- vanadium sesquisulfide (#167), at 4 GPa: r²SCAN minimum optical phonon frequency ω_min at the Γ point (imaginary modes negative) 127.0 cm-1
- Ag₈Al (#139): r²SCAN length of lattice vector a 8.640 angstrom, c lattice constant 4.103 angstrom, density 9.651 g/cc, avg. NN distance rNN 2.845 angstrom, shortest Al–neighbor distance in the first coordination shell 2.857 angstrom, maximum distance from Al to its first-shell neighbors 2.865 angstrom